Simulation summary

compound & system & theory & avg. Bader charge (bonded H neighbors, pre-kick) [e] & avg. Bader charge (bonded Ru neighbors, pre-kick) [e] \\
\hline
Ru(0001), with a full layer of H in fcc hollows & recoil ejection of RuH from the surface, kick along the outward normal to the group RuH as a whole with ligands that it shared with its neighbours, which has 9 Ru-Ru, 2 Ru-H and 2 H-Ru bonds to the surface and whose Ru lies 1.04 Å below the highest atom, 1.01 nm² cell at 0 K & r²SCAN & -0.21 & 0.13 \\